First-principles data

| formula | symmetry | case | theory | average in-plane true stress at 12% biaxial strain [GPa] | average in-plane true stress at 14% biaxial strain [GPa] | average in-plane true stress at 16% biaxial strain [GPa] |
|---|---|---|---|---|---|---|
| GaSb | F-43m | in biaxial tension in (100), equal strains in the plane, free along its normal | PBEsol | 5.72 | 5.67 | 5.13 |